Formula, Symmetry, Case, Theory, Remark, Substitution energy E_sub [eV]
GeAs2Te4, R-3m, "substitutional gold impurity at the germanium site (Au_Ge), 1 of 4 replaced", rVV10, -, 0.44
Co7Ti4Ge6, Im-3m, "substitutional gallium impurity at the cobalt site (Ga_Co) (6-fold site), 1 of 14 replaced", SCAN+rVV10, doubtful: it includes the strain energy of another functional's geometry, 3.45
WNb3HfC5, R3m, "substitutional vanadium impurity at the hafnium site, 1 of 4 replaced", r²SCAN, "doubtful: the cells may differ in a second way, such as a distortion that only some of them made, so their differences needn't come from the stated change", 1.67
AsP3, Cm, "substitutional tin impurity at the arsenic site (Sn_As), 1 of 12 replaced", optB86b-vdW, doubtful: it includes the strain energy of another functional's geometry, -0.04
Ga12FeMn, Amm2, "substitutional aluminum impurity at the gallium site (Al_Ga) (next to 1 Fe and 10 Ga), 1 of 24 replaced", PET-MAD-S 1.6 (machine-learned potential), "doubtful: the cells may differ in a second way, such as a distortion that only some of them made, so their differences needn't come from the stated change", -0.29
GaV2C MAX phase, -, "substitutional mercury impurity at the gallium site (Hg_Ga), 1 of 8 replaced", r²SCAN, -, 1.24
Zn2Ba3P4, C2/m, "substitutional silver impurity at the zinc site (Ag_Zn), 1 of 8 replaced", PET-OMat-S (machine-learned potential), -, 0.53
Cu2NiBa, R-3m, "substitutional palladium impurity at the copper site (Pd_Cu), 1 of 16 replaced", LDA, doubtful: it includes the strain energy of another functional's geometry, -0.79
Pt3V, Pm-3m, "substitutional zinc impurity at the platinum site (Zn_Pt), 1 of 24 replaced", PET-OMat-S (machine-learned potential), -, 0.11
monoclinic As2Se3, P21/c, "substitutional sulfur impurity at the selenium site (S_Se) (site 1 of 3), 1 of 24 replaced", PET-OMat-S+D3(BJ) (machine-learned potential), -, -0.23
ordered Ga0.5Al0.5As0.5Sb0.5, R3m, "substitutional magnesium impurity at the gallium site (Mg_Ga) (next to 4 As), 1 of 8 replaced", HSE06, doubtful: it includes the strain energy of another functional's geometry, 0.09
wurtzite InP, -, "substitutional aluminum impurity at the indium site (Al_In), 1 of 24 replaced", BEEF-vdW, doubtful: it includes the strain energy of another functional's geometry, -0.78
CdBi2, I4122, "Ga substituting for Cd, 1 in 8", PBEsol, -, 0.06
ordered Ga0.75Al0.25P, I-42m, "substitutional selenium impurity at the phosphorus site (Se_P), 1 of 16 replaced", PBEsol, -, 0.66
PuBi, Fm-3m, "La substituting for Pu, 1 in 16", r²SCAN, doubtful: it includes the strain energy of another functional's geometry, -2.05
SiSTe, P-1, "Sb substituting for Si, 1 in 12", r²SCAN+D3(BJ), doubtful: it includes the strain energy of another functional's geometry, 1.75
Sc4C3, I-43d, "La substituting for Sc, 1 in 16", PET-MAD-S 1.6 (machine-learned potential), -, 2.03
Li2ZnGeSe4, Pc, "Sb substituting for Se (site 3 of 4), 1 in 16", LDA, doubtful: it includes the strain energy of another functional's geometry, 2.36
SiO2, I-42d, "Pb substituting for Si, 1 in 16", SevenNet-0 (machine-learned potential), -, 7.46
AgCuHgGeS4, I-4, "Pt substituting for Cu, 1 in 4", LDA, doubtful: it includes the strain energy of another functional's geometry, 1.48
ordered In0.4Ga0.6As0.8Sb0.2, F222, "substitutional mercury impurity at the indium site (Hg_In), 1 of 6 replaced", HSE06, -, 0.87
Pt2MnMg, P4/mmm, "substitutional molybdenum impurity at the manganese site (Mo_Mn), 1 of 8 replaced", PET-OMat-S (machine-learned potential), not the ground state, 1.62
YAcCs2S4, P2/m, "substitutional arsenic impurity at the sulfur site (As_S) (next to 2 Ac and 1 Y), 1 of 16 replaced", HSE06, doubtful: it includes the strain energy of another functional's geometry, 3.18
cubic perovskite TaKO3, -, "substitutional selenium impurity at the oxygen site (Se_O), 1 of 24 replaced", MACE-MPA-0 (machine-learned potential), -, 5.62